Calculated properties

formula; symmetry; system; functional; remark; ionization potential (IP) [eV]; measured
S2Se8Sn5; C2/m, No. 12; sheet, 1 ML; rev-vdW-DF2; -; 6.2; -
GeS3Sn; P2_1/c, No. 14; sheet, 2 ML; sX-LDA; -; 5.9; -
Ge6Se8Sn; R-3, No. 148; sheet, 1 ML; rVV10; -; 5.6; -
GeO4Ti; P2_1/c, No. 14; (001) slab, thickness t = 7.4 Å; HSE06; -; 7.8; -
ZnO; Pbca; (001) surface, 8.4 Å film; optB88-vdW; -; 6.1; ZnO (P63mc): ionisation energy 7.82 eV (photothreshold)
Fr2Pd3Te4; Fmmm, No. 69; (110) slab, thickness t = 11.9 Å; PBEsol; -; 3.4; -
BaCoO2; P3_121, No. 152; (10-10) slab, thickness t = 16.4 Å; r2SCAN; -; 2.7; -
Br2Cl2MgRb2; I4/mmm, No. 139; (100) slab, thickness t = 12.5 Å; vdW-DF-cx; -; 5.4; -
Cu2SeSnTe3Zn; Cm, No. 8; (010) slab, thickness t = 4.2 Å; r2SCAN; -; 5.4; -
Pb2Bi2S5; P-3m1; sheet, 2 layers; rev-vdW-DF2; -; 6.2; -
RhSbSe4; C2/m; sheet, 4 layers; LDA; -; 5.6; -
Mo2SeTe3; P2/m; sheet, 4 layers; HSE06; -; 5.2; -
Hf2S2Se4Ti; -; sheet; MS-B86bl; -; 5.6; -
KAuSe; Cmcm; (010) surface, 16.3 Å film; HSE06; -; 5.0; -
InAl3BAs5; R3m; (11-20) surface, 3.9 Å film; TASK; -; 5.5; -
Br2CoO3Sb2; P-1, No. 2; sheet, 1 ML; HISS; not the ground state; 7.3; -